Computed values

At the r2SCAN level, Sr$_{3}$Ni$_{4}$Ge$_{4}$ [I$\bar{4}$3m] shows a colour CIELAB (L*) of 76, a colour CIELAB (a*) of 4, a colour CIELAB (b*) of 6 and a colour CIELAB (C*) of 7.
According to r²SCAN+U+rVV10, TlPbCrCl$_{6}$ [P312] has a field gradient Vzz (Tl) of -1.44 ×10²¹ V/m², a field gradient's asymmetry (Tl) of 0.00, a field gradient Vzz (Pb) of 11.0 ×10²¹ V/m², a field gradient's asymmetry (Pb) of 0.01, a field gradient Vzz (Cr) of 0.026 ×10²¹ V/m² and a field gradient's asymmetry (Cr) of 0.20.
According to r2SCAN, LaCu2SnN [Cmcm] has a mean Bader basin volume (La) of 20.0 Å³, a mean Bader basin volume (Cu) of 15.1 Å³, a mean Bader basin volume (Sn) of 24.9 Å³ and a mean Bader basin volume (N) of 12.8 Å³.
At the r²SCAN+U level, Li2MoO3 [C2/m] shows a hole mass (along a) of 2.0 m_e, a hole mass (along b) of 8.8 m_e and a hole mass (normal to the ab plane) of 44 m_e.
According to r2SCAN, Sr$_{2}$AgAl$_{4}$Ge$_{3}$ [P$\bar{4}$m2] has a nearest neighbours (Al–Ge) of 2.59 Å, a nearest neighbours (Ag–Al) of 2.62 Å and a nearest neighbours (Sr–Ag) of 3.41 Å.
According to r2SCAN, La3Ni [Pnma] has a mean Bader charge (La) of 0.56 e and a mean Bader charge (Ni) of -1.67 e.
At the r2SCAN level, Na3In3TeS8 [R-3m] shows an electron density of states mass of 0.76 m_e, an effective density of conduction states at 300 K of 1.7e+19 per cm³, a distance to the next conduction band of 0.00 eV, a hole mass of 1.3 m_e, a hole density of states mass of 4.9 m_e and an effective density of valence states at 300 K of 2.7e+20 per cm³.
At the HSE06 level, ordered Hg$_{0.5}$Cd$_{0.5}$S [P2$_{1}$/m] shows a computed band gap of 1.43 eV.